r2SCAN+rVV10//rev-vdW-DF2 run on Mo(CH2CHCH2)Cp(CO)2 adsorbed on Mo(110) (remark: the same calculation in rev-vdW-DF2 missed its lab check) finished: E_ad (negative = bound) = -5.74 eV, formation energy relative to Mo(s), CH₄(g), H₂O(g) and H₂(g) = 8.36 eV
optB88-vdW//rev-vdW-DF2 run on cubic AlIr [Pm-3m], (1 1 1) slab, outer planes as cut: Al/Ir/Al/Ir at depths of 0.0/0.9/1.7/2.6 Å (remark: not checked against measurements) finished: work function Φ = 4.77 eV
rev-vdW-DF2 run on AlI3 adsorbed on Al/Rh-terminated RhAl(110) precovered with 2.8 Me-amd per nm², 1.77 nm² cell, Me-amd: N,N'-dimethylacetamidinate (remark: it may split as it lands) finished: shortest adsorbate-to-substrate Al–Rh bond distance = 2.36 Å, nearest-neighbor distance from adsorbate Al to surface Al = 3.01 Å, shortest adsorbate-to-substrate I–Rh bond distance = 2.78 Å, shortest adsorbate-to-substrate I–Al bond distance = 3.08 Å, r_max(Al–I), adsorbate-internal bonds = 2.80 Å
B2GP-PLYP-D3(BJ)//ωB97X-D3(BJ) run on the gas-phase ion-pair formation e⁻ + SbF5 → SbF4⁺ + F⁻ + e⁻ (remark: not checked against measurements) finished: thermodynamic threshold energy at 0 K = 10.71 eV
PBEsol on r2SCAN+rVV10 geometries run on unsupported 7-cation-layer (011) slab cleaved from ferroelectric o-HfO₂ (Pca21), polar along c, both faces bare (remark: not checked against measurements; includes the effect of the field from its faces' net charge; it may have no barrier to the lower form; only metastable) finished: surface excess energy per unit area relative to the parent crystal, averaged over both sides = 1.784 J m⁻², ΔE vs. bulk monoclinic (P21/c) = 650.8 meV per cation
HSE06 on r2SCAN geometries run on amorphous In-Ga-Zn oxide (In:Ga:Zn = 2:1:2), In atom (bonded to 6 O at 2.09 to 2.63 Å), defect-free, quenched sample 2 (remark: such values missed their lab check, which had only other elements; a learned potential made the glass) finished: ¹¹⁵In nuclear quadrupole coupling constant (C_Q) = -286 MHz
DFT-r2SCAN run on amorphous form of Ga₂O₃, Ga atom (bonded to 4 O; 3.67 Å from the defect) at interstitial H (charge +1; as a hydroxyl; nearest metals Ga at 2.4 Å, Ga at 2.4 Å, Ga at 2.7 Å, Ga at 2.7 Å and Ga at 2.7 Å) (remark: not checked against measurements; a learned potential made the glass; without the cell's charged background, about 0.2 eV higher per unit of positive charge; with the core hole its sign may differ) finished: initial-state Ga 1s core-level shift (CLS) from the mean Ga binding energy in the defect-free film = 0.18 eV, change in the atom's initial-state Ga 1s binding energy on introducing the defect = 0.07 eV
HSE06//r2SCAN+rVV10 run on (111)-oriented bixbyite-phase In₂O₃ with HBr adsorbed on its previously bare surface at an areal density of 5.1 nm⁻², reaction HBr(g) → HBr(surface, split or whole), 1.78 nm² slab cell (remark: not checked against measurements; a rebuilt layer, which a real surface needn't reach) finished: average ΔE of reaction over the coverage range from zero to the present coverage = -1.73 eV, average ΔE of reaction over the coverage range from 3.4 per nm² to the present coverage = -1.25 eV
r2SCAN+rVV10 run on Si(100)-(2×1) with every dimer capped by one OH and one H, the OH groups aligned on one side of the row, surface Si atom (bonded to O and Si, and to 2 O of the adsorbate; 0.3 Å below the adsorbate-free surface's top heavy atom) beside reacted H2O2 (split into 2 × OH (on Si)), adsorption density 0.85 nm⁻² (remark: other products may be lower) finished: Si-O bond distance = 1.63 Å, Si-Si bond distance = 2.38 Å, shortest Si–O bond length to the adsorbate = 1.62 Å, longest Si–O bond length to the adsorbate = 1.66 Å
LAK on r2SCAN geometries run on amorphous mixed oxide of indium, gallium and zinc in the atomic proportions 5:1:6, O atom (bonded to 3 In and 1 Ga; 3.44 Å from the defect) at interstitial H (charge +1; as a hydroxyl; nearest metals Zn at 2.2 Å, Zn at 2.3 Å, Zn at 2.4 Å, In at 2.8 Å and In at 2.9 Å) (remark: such values missed their lab check; a learned potential made the glass) finished: NQCC C_Q for ¹⁷O = 3.26 MHz
HSE06 on r2SCAN geometries run on amorphous Ga-Zn-O with Ga:Zn = 2:1, metal atom (of those within 4 Å) whose 1s level changes most at an O vacancy (charge +2) (remark: such values missed their lab check; a learned potential made the glass; some sites include a lasting rearrangement of the glass) finished: mean absolute ⁶⁷Zn NQCC (C_Q) across 4 sites where that atom is Zn = 31.1 MHz, min abs(C_Q) of ⁶⁷Zn over 4 sites where the atom is Zn = 24.8 MHz, 4-site maximum of the magnitude of C_Q = eQV_zz/h for Zn-67 where the atom in question is Zn = 47.3 MHz, standard deviation (1σ) of the magnitude of the ⁶⁷Zn quadrupolar coupling constant C_Q over 4 Zn sites = 10.9 MHz
TASK on r2SCAN+rVV10 geometries run on short-circuited Rh/o-HfO₂/Rh heterostructure (polar Pca2_1 phase, all layers (111)-oriented), 6-cation-layer monodomain film, abrupt interfaces, face-centered cubic rhodium strained to match, cubic fluorite as the polarization reference (remark: the same calculation in HSE06 missed its lab check) finished: conduction-band offset from the electrode Fermi level (P away from the interface) = 2.88 eV, conduction-band offset from the electrode Fermi level (P toward the interface) = 2.99 eV, hole Schottky barrier height with polarization pointing away from the interface = 2.93 eV, Φ_p (P pointing toward the interface) = 2.83 eV
r2SCAN molecular dynamics run on surface obtained by adding 2.8 F atoms per nm² to the bare (100) face of TiN, recoil ejection of F from the surface, 6.479 eV F recoil perpendicular to and away from the surface, outermost site, 1 F–Ti surface bond, cell area 0.71 nm², 0 K, one run (remark: the fragment may still share charge with the slab where its flight was stopped) finished: local magnetic moment in the atomic spheres of the F at 6.9 fs = 0.00 Bohr magnetons, local magnetic moment in the atomic spheres of the F at 14.91 fs = 0.00 Bohr magnetons, local magnetic moment in the atomic spheres of the F at 22.7 fs = 0.00 Bohr magnetons, local magnetic moment in the atomic spheres of the F at 33.47 fs = 0.22 Bohr magnetons, local magnetic moment in the atomic spheres of the F at 45.47 fs = 0.35 Bohr magnetons
B2GP-PLYP-D3(BJ)//ωB97X-D3(BJ) run on gaseous BiPh, name: phenylbismuth (remark: the singlet is spin-contaminated, so the true gap is probably about twice this) finished: triplet-to-singlet electronic energy change = 0.27 eV
RPBE//rev-vdW-DF2 run on CH₂CCHCC adsorbed on NiAl(110) exposing both Al and Ni atoms (remark: the same calculation in rev-vdW-DF2 missed its lab check) finished: ΔE_f [CH₄(g)/H₂(g) reference] = 8.57 eV
r2SCAN+rVV10 run on unsupported 8-cation-layer (111) slab cleaved from ferroelectric o-Hf₀.₅Zr₀.₅O₂ (Pca21), polar axis c, Hf and Zr in alternate planes, in-plane lattice relaxed, with areas as cut, bare (remark: not checked against measurements; the k-mesh can miss a band edge) finished: electron affinity from the bulk CBM at the positive polar surface = 1.09 eV, E_vac − E_CBM(bulk) at the negative polar face = 4.38 eV
r2SCAN+rVV10 run on polar orthorhombic (Pca21) Hf0.5Zr0.5O2 with Ce on 6.25% of the cation sites, (111) film at 0% biaxial strain, one quasi-random Hf15Zr15Ce2O64 cell, single domain, axis 1 the long one and 3 along the polarization as counted from fluorite (remark: not checked against measurements) finished: elastic modulus C11 = 379 GPa, elastic modulus C22 = 395 GPa, elastic modulus C33 = 383 GPa, elastic modulus C23 = 132 GPa, elastic modulus C13 = 116 GPa, elastic modulus C12 = 151 GPa
binary-encounter-Bethe (BEB) theory on Hartree-Fock orbitals with an ωB97M-V threshold run on gaseous Te(SH), name: (sulfanyl)tellurium (remark: not checked against measurements) finished: total electron-impact ionization cross section at 70 eV = 9.20 Å², total electron-impact ionization cross section at 100 eV = 8.38 Å², total electron-impact ionization cross section at 200 eV = 6.05 Å², total electron-impact ionization cross section at 500 eV = 3.30 Å², total electron-impact ionization cross section at 1000 eV = 1.94 Å²
LAK + Boltzmann transport with a constant relaxation time run on LiPdH [P4/mmm], r2SCAN structure (remark: the same calculation in r2SCAN missed its lab check on Hall coefficients for a constant mean free path; a component's sign depends on the scattering that is assumed) finished: ordinary R_H (B ∥ a, B → 0, 295 K) = -1.56 ×10⁻¹⁰ m³/C, ordinary Hall coefficient R_0 in the low-field limit (T = 295 K, H ∥ c, negative for electrons) = 3.15 ×10⁻¹⁰ m³/C, direction-averaged ordinary low-field Hall coefficient R_H at 295 K (negative for electrons) = 0.007 ×10⁻¹⁰ m³/C
rev-vdW-DF2//r2SCAN+rVV10 run on clean Si(001)-2×1, with its top layer of P, neutral Sn atom on Si's site, A_cell = 2.36 nm² (remark: r2SCAN+rVV10 missed its lab check; includes a rearrangement of the surface) finished: segregation energy from the ninth atomic layer to the third atomic layer (under a dimer row) (negative if favourable) = 0.35 eV
r2SCAN+rVV10 run on wurtzite AlN co-doped with Mg (16.7% of cation sites) and Ta (8.33% of cation sites), (0001) epitaxial film, -1% biaxial strain, alloy modeled by one Al₃₆Mg₈Ta₄N₄₈ SQS finished: mean basal-plane Born effective charge of Al (⊥ c) = 2.59 e, mean BEC of Al along c = 2.71 e, mean basal-plane Born effective charge of Mg (⊥ c) = 1.82 e, mean BEC of Mg along c = 2.02 e, mean basal-plane Born effective charge of Ta (⊥ c) = 3.69 e, mean BEC of Ta along c = 4.18 e
ωB97M-V//ωB97X-D3(BJ) run on gas-phase dissociative ionization e⁻ + PCl2(NHMe) → PCl2⁺ + NHMe + 2 e⁻ (remark: not checked against measurements) finished: thermodynamic threshold energy at 0 K = 11.85 eV
CCSD(T)//ωB97X-D3(BJ) run on the gas-phase ion-pair formation e⁻ + FSO3H → SO2(OH)⁺ + F⁻ + e⁻, parent molecule: fluorosulfonic acid (remark: not checked against measurements) finished: thermodynamic threshold energy at 0 K = 10.74 eV
HSE06 on r2SCAN geometries run on amorphous mixed oxide of indium, gallium and zinc in the atomic proportions 2:1:3, In atom (bonded to 5 O; to 6 O without the defect; 2.10 Å from the defect) at an O vacancy (charge 0; the missing O was bonded to 2 In and 1 Zn; nearest metals Zn at 1.7 Å, In at 1.9 Å, In at 2.1 Å, In at 3.3 Å and Zn at 3.5 Å) (remark: such values missed their lab check, which had only other elements; a learned potential made the glass; it may ionize in a larger cell) finished: ¹¹⁵In nuclear quadrupole coupling constant (C_Q) = 302 MHz
optB88-vdW//rev-vdW-DF2 run on Al(CH3)2 adsorbed on Al/Sc-terminated Al3Sc(111) precovered with 16.4 Al per nm², 1.16 nm² cell (remark: the same calculation in rev-vdW-DF2 missed its lab check on clean surfaces; the surface itself rearranges; the layer rearranges into a lower form than its reference; an adsorbed state may be short-lived) finished: formation energy (reference species: Al(s), CH₄(g), H₂(g)) = 0.62 eV, E_ads − E_ads(clean surface), positive if weaker = 0.47 eV
HSE06 on r2SCAN+rVV10 geometries run on 5-layer stack of H-MoTe2 in AbA CaC AbA CaC AbA stacking, site order: bottom to top, uppercase = anion (remark: not checked against measurements) finished: calculated energy gap = 1.34 eV
ωB97X-D3(BJ) run on gaseous Mo(CO)4(PMe3)⁻, doublet, anion of: tetracarbonyl(trimethylphosphine)molybdenum finished: min. Mo-C distance (centre to ligand) = 1.921 Å, longest center-to-ligand Mo–C distance = 2.017 Å, distance between Mo and P = 2.417 Å, minimum C-Mo-C angle = 91 degrees, maximum bond angle θ(C-Mo-C) = 164 degrees, θ_min(C–Mo–P) = 87 degrees
LAK on r2SCAN geometries run on amorphous mixed oxide of indium, gallium and zinc in the atomic proportions 1:1:4, O atom (neighbours Zn at 1.90 Å (which has 4 O), Zn at 1.99 Å (4 O), In at 2.16 Å (6 O); 3.13 Å from the defect) at interstitial H (charge -1; as H on metal; nearest metals Zn at 1.7 Å, In at 1.9 Å, Zn at 2.5 Å, In at 2.9 Å and Zn at 3.2 Å) (remark: such values missed their lab check; a learned potential made the glass; usually not the lowest form at this charge; the sign means little, as η is near 1) finished: NQCC C_Q for ¹⁷O = 4.32 MHz, asymmetry parameter η of the electric field gradient tensor = 0.99
DFT-r2SCAN run on low-density non-crystalline InGaZnO₄ (mass density 5.24 g/cm³), Zn atom (bonded to 3 O; to 4 O without the defect; 2.79 Å from the defect) at an O vacancy holding one H (charge -1; as H on metal; the missing O was bonded to 1 In and 2 Zn; nearest metals Zn at 1.9 Å, In at 2.4 Å, Zn at 2.8 Å, Ga at 3.2 Å and Ga at 3.4 Å) (remark: not checked against measurements; a learned potential made the glass; metals trap two of the electrons, and in HSE06 such forms are almost never as stable as charge +1; without the cell's charged background, about 0.2 eV higher per unit of positive charge; with the core hole its sign may differ) finished: initial-state Zn 1s core-level shift (CLS) from the mean Zn binding energy in the defect-free film = 1.10 eV, change in the atom's initial-state Zn 1s binding energy on introducing the defect = 1.30 eV
r2SCAN+rVV10 run on a-Si₃N₄ with an areal density of 4.3 per nm² for NH₂ and 4.3 per nm² for NH, reaction Ru(tmm)(CO)3 → Ru(tmm)(CO)2* + CO (Ru(tmm)(CO)3 = tricarbonyl(trimethylenemethane)ruthenium) at a full inhibitor layer of CF3COOH (bound by CF3COOH + NH2* → C2O2F3* + NH3; 3.4 per nm²), less one molecule per cell,, in-plane cell area 1.16 nm² (remark: not checked against measurements; an unconfirmed saddle; its edge-sharing tetrahedra may be unusually reactive; one patch of a glass that a learned potential made; the slab has a lower form) finished: apparent barrier (transition state vs. separated reactants) = 1.11 eV, energy barrier with respect to the adsorbed state = 1.89 eV, increase in TS energy caused by the inhibitor, relative to the uninhibited surface, each at its best site = 0.19 eV
DFT-HSE06 run on B-O₅Ta₂, zirconium replacing tantalum (Zr(Ta)) finished: highest stable charge state = 1 e, lowest charge state that is stable = -1 e
ωB97M-V/SMD//B3LYP-D4 with no outer waters run on aqueous [Cu(SO4)(OH)(H2O)3]⁻, square pyramidal, doublet, ligand bound by 1 sulfuryl O; ligand, in any protonation state: sulfate finished: q_IAO(Cu) = 1.41 e, IAO charge on the SO₄ ligand = -1.69 e, ⟨q_IAO⟩ of the H₂O ligands = 0.02 e, IAO partial charge of the OH ligand = -0.77 e, highest IAO charge on any H atom = 0.435 e, spin density condensed to the copper atom = 0.74